Calculated properties

Calculations on AgInCl4 (P-42c, no. 112) with r²SCAN+rVV10 yield a mh* (ab plane) of 3.5 m₀ and a hole effective mass along c of 5.9 m₀.